Computed values

crystal	theory	remark	result
cubic InP(100) with a monoclinic Ga4GeO8(001) overlayer, fit 2	r2SCAN+rVV10	-	work of separation 0.733 J m-2; shortest nearest-neighbor distance across the interface 2.18 Å; dipole potential step across the interface 0.328 eV
cubic Pt(111)/tetragonal CaCrO4(100) interface	r2SCAN+rVV10 with HSE06 band edges	this method failed a lab check: a barrier's change between two metals on one substrate	ΦBn 0.370 eV; ΦBp 3.19 eV